Computed values

According to transition-state theory on r2SCAN+rVV10, the reaction O-H* + Ru(EtCp)2 → O-Ru(EtCp)* + EtCpH (Ru(EtCp)2 = bis(ethylcyclopentadienyl)ruthenium) at a full inhibitor layer of 1,3-dimethylimidazol-2-ylidene (bound by IMe + H* → C5H9N2*; 0.7 per nm²) on methyl-functionalized amorphous SiO2 (model of SiOCH) with 2.8 Si-CH3/nm² and 1.4 OH/nm² (1.45 nm² supercell, gas pressure 10 Pa) (remark: not checked against measurements; one patch of a glass that a learned potential made; the slab may have a lower form; with estimated vibrations) has a base-10 logarithm of the product desorption rate constant in s⁻¹ at 250 °C of 4.4 and a base-10 logarithm of the reactive sticking coefficient, 250 °C of -20.1.
According to r2SCAN + defect scattering theory, Ti substituting for Al in Al3Ni2 [No. 164] (Wyckoff position 1a of Al) (remark: not checked against measurements) has an average residual resistivity per at.% over crystal directions, dilute limit of 16.5 μΩ cm per at.%, a residual resistivity increase per at.% of defects along [100], dilute limit of 14.8 μΩ cm per at.% and a dilute-limit defect resistivity per at.% for current along c of 19.7 μΩ cm per at.%.
According to optB88-vdW//rev-vdW-DF2, CH2C(O)CHC(C)O adsorbed on Ru(0001) (remark: the same calculation in rev-vdW-DF2 missed its lab check) has a formation energy w.r.t. CH4(g) + H2O(g) + H2(g) of 5.13 eV.
According to r2SCAN-D4//ωB97X-D3(BJ), the gas-phase dissociative ionization e⁻ + BMe(OH2) → B(OH2) + CH3⁺ + 2 e⁻ (remark: not checked against measurements) has a thermodynamic threshold (T = 0 K) of 13.71 eV.
At the ωB97M-V//r2SCAN+rVV10 level, SF6(ads) on bare β-phase Ga2O3(010) (not dissociated, surface concentration 0.73E14 cm-2) (remark: not checked against measurements; the surface is metastable, as it has a lower form) shows an adsorption energy E_ads (negative = exothermic) of -0.44 eV.
At the HSE06 on r2SCAN geometries level, a Ga atom (neighbours O at 1.78, 1.80 and 1.86 Å; nearest metal Zn at 3.01 Å; 1.8 Å from the defect) at an O vacancy (charge +1; the missing O was bonded to 2 Ga and 1 Zn; nearest metals Ga at 1.8 Å, Ga at 1.9 Å, Zn at 2.1 Å, Ga at 3.2 Å and In at 3.5 Å) in non-crystalline In–Ga–Zn oxide with [In]:[Ga]:[Zn] = 10:1:1 (remark: not checked against measurements; a learned potential made the glass; it may ionize in a larger cell; this method's Ga and In couplings were 30 to 70% too small in two measured radicals; the isotropic part lacks core polarization; this form is never the stable one in HSE06) shows a ⁶⁹Ga Fermi-contact hyperfine constant of 603 MHz, a ⁶⁹Ga hyperfine tensor principal component with the smallest absolute value of 566 MHz, a ⁶⁹Ga hyperfine principal value (intermediate in magnitude) of 567 MHz and a gallium-69 principal hyperfine parameter A of largest magnitude of 678 MHz.
According to B2GP-PLYP-D3(BJ)//ωB97X-D3(BJ), gaseous CoO(OH)2 (name: dihydroxooxocobalt) has a ΔE_elec(sextet − quartet) of 0.32 eV.
At the rev-vdW-DF2 level, SiH3N(CH3)2* on Si-terminated HfSi(210) (cell axes b < c < a) (remark: this method missed its lab check) shows an E_ads (negative if bound) of -1.79 eV and a formation energy relative to CH4(g), NH3(g), SiH4(g) and H2(g) of -0.17 eV.
At the DFT-r2SCAN level, an In atom (bonded to 6 O; 3.89 Å from the defect) at an O vacancy (charge 0; the missing O was bonded to 1 Ga and 3 Zn; nearest metals Zn at 1.4 Å, Ga at 1.6 Å, Zn at 2.0 Å, Zn at 2.0 Å and Ga at 3.1 Å) in non-crystalline In–Ga–Zn oxide with [In]:[Ga]:[Zn] = 1:3:2 (remark: such values missed their lab check, which had only other elements; a learned potential made the glass; the sign means little, as η is near 1) shows a C_Q (e²qQ/h) of ¹¹⁵In of 252 MHz and an EFG tensor asymmetry of 0.95.
According to rev-vdW-DF2, the band of the O-H stretch of OH bonded to two Hf (the 3rd highest in wavenumber of 3 such; one mode per cell) on OH-terminated amorphous HfO2 (6.7 OH nm⁻²) (supercell cross-section 1.2 nm²) (remark: one small patch, and a learned potential made the glass) has a mean bond length ⟨r⟩ of the stretching bonds of 0.976 Å.
At the DFT-r2SCAN level, the H-vacancy pair (H_i–V_In) in CuAu-I ordered In0.5Ga0.5As [No. 115] (In and Ga in alternate (001) planes (the real alloy is mostly random), charge -2, atom: As with 2 Ga at 2.44 to 2.45 Å and 1 In at 2.61 Å, 2.3 Å from the defect) shows a QTAIM atomic charge of As in the ground state of -0.54 e and a Bader charge difference Δq of As (defective minus pristine crystal) of 0.15 e.
At the CCSD(T)//PBE0-D3(BJ) level, the gas-phase reaction B(OMe)3 + H2O → B(OH)(OMe)2 + MeOH (remark: not checked against measurements; the barrier from the reactants' complex may be much higher) shows a single-step enthalpy of the transition state relative to separated reactants at 298 K of 96.6 kJ/mol.
At the HSE06//r2SCAN+rVV10 level, the removal of one surface atom as H2O(g) on hydroxylated anatase TiO2(001) with 4.7 × 10¹⁴ terminal OH cm⁻² and 6.2 × 10¹⁴ adsorbed HF cm⁻² (1.28 nm^2 surface supercell) (remark: not checked against measurements; a rebuilt layer, which a real surface needn't reach; an upper bound) shows a ΔE_rem (minimum over sites found, any ligands supplied by the surface) of 0.68 eV.
At the DFT-r2SCAN level, gallium-doped 4H-SiC (P6_3mc) containing 1.0×10²¹ cm⁻³ of substitutional Ga_Si (2.08% of that sublattice) (periodic array of neutral dopants, site beside 4 C (hexagonal), at the undoped r2SCAN lattice, a competing form, moved to the site beside 4 C (quasi-cubic), site symmetry 3m) (remark: not checked against measurements) shows an energy referenced to the most stable defect geometry with local symmetry 3m of 0.06 eV, an average first-shell distance around gallium of 1.998 Å, a shortest nearest-neighbour bond length at the gallium atom of 1.996 Å, a max. Ga NN distance of 1.998 Å and a shift of Ga away from its nominal lattice site of 0.01 Å.
At the r2SCAN+rVV10 level, cerium-doped Hf0.5Zr0.5O2, antipolar orthorhombic phase (Pbca), dopant concentration 9.38% of cation sites (fully relaxed, single Zr15Hf14Ce3O64 SQS) shows a volume/cation of 34.02 Å3.
At the DFT-r2SCAN level, Hf0.5Zr0.5O2 + 6.25 at.% Be (cation basis), orthorhombic Pbca, antipolar, with 3.12% of O sites empty to balance the dopant charge (fully relaxed, single Hf15Zr15Be2O62 SQS) (remark: not checked against measurements) shows a shortest lattice parameter of the pseudocubic cell of 5.042 Å, a second-longest pseudocubic lattice parameter of 5.097 Å and a largest of the three pseudocubic cell lengths of 5.217 Å.